Calculated properties

Within transition-state theory on r2SCAN+rVV10, the etch step NF3(g) → F (on 1 Hf) + NF2 (on 1 Hf) (NF3 breaking its N-F bond) on bare monoclinic HfO2(-111) (1.31 nm² cell) (remark: not checked against measurements) is found to have a lg(r/s⁻¹) per free surface site at 25 °C, starting from the gas at a pressure of 1 Torr of 4.5, a lg(r/s⁻¹) per free surface site at 250 °C, starting from the gas at a pressure of 1 Torr of 3.6, a lg(r/s⁻¹) per free surface site at 600 °C, starting from the gas at a pressure of 1 Torr of 3.3, a log10 of the rate coefficient in s⁻¹ for crossing the activation barrier from the adsorbed state, 25 °C of 8.2, a log10 of the rate coefficient in s⁻¹ for crossing the activation barrier from the adsorbed state, 250 °C of 10.3 and a log10 of the rate coefficient in s⁻¹ for crossing the activation barrier from the adsorbed state, 600 °C of 11.5.

Cu in place of one Ni atom 2.1 Å below the Al/Ni-terminated NiAl(110) surface was studied in BEEF-vdW on rescaled rev-vdW-DF2 geometries (remark: the same calculation in rev-vdW-DF2 missed its lab check on pure metals), where its reaction energy for substituting Cu for Ni, consuming solid Cu and forming ferromagnetic solid Ni equals 0.79 eV and its segregation energy ΔE_seg referenced to a like site 4.2 Å beneath the surface (negative values favour this site) equals -0.08 eV.